DFT results

Crystal	Symmetry	measured	Method	Calculated direct gap E<sub>g</sub>,dir [eV]
SnKCsCl<sub>6</sub>	F-43m, no. 216	-	HSE06@PBE	3.848
ordered In<sub>0.5</sub>Al<sub>0.5</sub>N	Pna2<sub>1</sub>, no. 33	In0.5Al0.5N (alloy, wurtzite, P63mc): optical gap = 2.56 eV (film, sputtered on sapphire, degenerate n-type 10^20-10^21 cm-3, Burstein-Moss shifted)	PBE	1.516